Formula  Case  Functional  Remark  Nuclear quadrupole coupling constant C_Q of ¹⁷O [MHz]  Electric-field-gradient (EFG) asymmetry η
amorphous InGaZnO4 generated with a cooling rate of 270 K/ps  O atom (neighbours Zn at 1.92 Å (which has 3 O), Zn at 1.95 Å (4 O), Zn at 2.05 Å (5 O), In at 2.16 Å (6 O); 2.74 Å from the defect) at interstitial H (charge -1; as H on metal; nearest metals Zn at 1.7 Å, In at 1.8 Å, Ga at 2.5 Å, Zn at 3.3 Å and Zn at 3.3 Å)  LAK on r2SCAN geometries  such values missed their lab check; a learned potential made the glass; usually not the lowest form at this charge; the sign means little, as η is near 1  2.05  0.92